TaV5Pd4 (space group Cmmm) was studied in r2SCAN, where its V–neighbour distance averaged over the 14 closest atoms equals 2.814 Å.